| formula | case | functional | remark | result |
|---|---|---|---|---|
| As dangling bond (backed by one As, one Ga and one In) with S in place of the As near the interface of Al2O3 on As-terminated In0.5Ga0.5As(001) | 1.3 Å into the In0.5Ga0.5As from interface 2, the lower As-terminated (001) face of In0.5Ga0.5As against Al2O3 | HSE06 hybrid DFT | one site in one model; one charge is only metastable; this method missed its lab check | 0/-1 CTL relative to the In0.5Ga0.5As VBM 0.85 eV; 0/-2 CTL relative to the In0.5Ga0.5As VBM 0.74 eV; -1/-2 CTL relative to the In0.5Ga0.5As VBM 0.62 eV |
| As vacancy near the heterointerface of In0.5Ga0.5As grown pseudomorphically on InP(001) | 3.7 Å into the In0.5Ga0.5As from interface 1, at a site bonded to 2 Ga + 2 In | HSE06 hybrid DFT | one site in one model; one charge is only metastable; not converged with the cell's size; this method missed its lab check | +1/-1 CTL relative to the In0.5Ga0.5As VBM 0.73 eV; Ec − E(+1/-1), In0.5Ga0.5As -0.21 eV; +1/-1 CTL relative to the InP VBM 1.19 eV; Ec − E(+1/-1), InP 0.13 eV; 0/-1 CTL relative to the In0.5Ga0.5As VBM 0.67 eV; Ec − E(0/-1), In0.5Ga0.5As -0.16 eV |